{"compound": "rhombohedral CaAg4P2 (calcium silver phosphide)", "space_group": "R-3m, rhombohedral", "method": "MS2", "remark": "doubtful: it includes the strain energy of another functional's geometry", "formation energy from the elements [eV/atom]": -0.23}